Task: estimate the LDA result for Ca2 Sc3 Se6 in C2/m.
Answer: mean atomic volume 23 Å³ per atom

Task: estimate the AM05 result for C2 Ge3 in Imm2.
Answer: DOS near EF (about ±0.4 eV) 0.068 states/eV per atom

Q: What does HSE06 give for Ni5Al in Pmmn?
A: The magnetization M is 0.5 μ_B/atom.

Task: estimate the r2SCAN+rVV10 result for a (110)-oriented Ag1 O8 Pd4 surface in C2/m (thickness t = 10.4 Å).
Answer: work function Φ 6.6 eV

Q: What does r2SCAN give for Co8 Ta1 in I4/mmm?
A: The magnetization M is 1.3 μ_B/atom.

Task: estimate the PBEsol result for a Ge_Al center (4-fold site) in Al4 O8 Ti1 in C2/m (1 in every 12 substituted).
Answer: net spin magnetization integrated over the cell 1 Bohr magnetons and largest atomic spin magnetic moment 0.316 Bohr magnetons

Q: What does PBEsol give for a (11-20)-oriented In1 Sn2 Te3 surface in P-3m1 (thickness t = 6.6 Å) (remark: doubtful)?
A: The DOS near EF (about ±0.2 eV) is 0.328 states/eV per atom.

Q: What does r2SCAN give for Y3CuAl3Ge2 in P-62m?
A: The DOS near EF (about ±0.2 eV) is 0.421 states/eV per atom.